Simulation summary

compound & space group & case & functional & remark & result \\
\hline
aminated (001)-oriented monoclinic HfO2 with surface densities of 3.8 nm⁻² for bridging NH2 and 3.8 nm⁻² for bridging OH & - & F atom (bonded to C; one of 6 alike) of intact adsorbed hexafluoroacetylacetone (enol), areal coverage of 0.95 per square nanometer & r²SCAN ΔSCF on r²SCAN+rVV10 geometries & its lab check passed, but had no case like this; the surface is metastable, as it has a lower form; at best metastable, as a reacted form is lower; a bond of the surface opens & core-level F 1s binding energy (from the vacuum level of the adsorbate-free surface, calibrated to one measured line) 692.60 eV \\
alpha-quartz SiO2 & P3221 & S on O's site next to Sn on Si's site, in its lowest form at each charge & DFT-HSE06 & not checked against measurements & change in formation energy at a hydrostatic volume change of -1.5% (charge 0) 123 meV; change in formation energy at a hydrostatic volume change of +1.5% (charge 0) -117 meV; change in formation energy at -2% biaxial strain in the (001) plane (charge 0) 307 meV; change in formation energy at +2% biaxial strain in the (001) plane (charge 0) -286 meV; change in formation energy at -1% strain under uniaxial stress along [100] in the most favourable orientation (charge 0) 30 meV; change in formation energy at +1% strain under uniaxial stress along [100] in the most favourable orientation (charge 0) -108 meV \\